Simulation summary

BaV10O15 (space group Cmce)
functional: r2SCAN+U
formation energy: -2.56 eV per atom

Be1 Se2 Zn1 (space group Cm, monoclinic)
functional: r2SCAN
remark: signs depend on the cell's orientation
electrons' part of the Pockels coefficient (r11): -1.23 pm/V
electrons' part of the Pockels coefficient (r42): 0.97 pm/V
electrons' part of the Pockels coefficient (r31): 0.75 pm/V
electrons' part of the Pockels coefficient (r23): 0.99 pm/V
electrons' part of the Pockels coefficient (r33): -0.67 pm/V
electrons' part of the Pockels coefficient (r53): 0.76 pm/V

Co1 O4 V1 (space group C2/m, monoclinic), at a temperature of 600 K
functional: r2SCAN+U
lattice thermal conductivity (a): 9.5 W/(m K)
lattice thermal conductivity (b): 13 W/(m K)
lattice thermal conductivity (c): 7.5 W/(m K)

strontium cobalt vanadate (SrCo2V2O8) (space group I41cd, tetragonal), at a temperature of 300 K
functional: r2SCAN+U
lattice thermal conductivity (a): 1.5 W/(m K)
lattice thermal conductivity (b): 1.5 W/(m K)
lattice thermal conductivity (c): 2.0 W/(m K)